free-standing HfO₂ slab (parent phase: polar orthorhombic Pca21, orientation: (001), cation layers: 6), polar along c, added NH₂⁻/H⁺ ion pairs at 1 per 26 Å² cell, anion on the positive face and cation on the negative by r2SCAN+rVV10 (remark: not checked against measurements) -> mean bond length of NH2 bound to 2 cations (at the polarization's positive face) 2.34 Å, mean Bader charge of NH2 bound to 2 cations (at the polarization's positive face) -0.65 e, mean bond length of O bound to 2 cations (at the polarization's positive face) 1.98 Å, mean Bader charge of O bound to 2 cations (at the polarization's positive face) -1.29 e, mean bond length of O bound to 4 cations (at the polarization's positive face) 2.18 Å, mean Bader charge of O bound to 4 cations (at the polarization's positive face) -1.35 e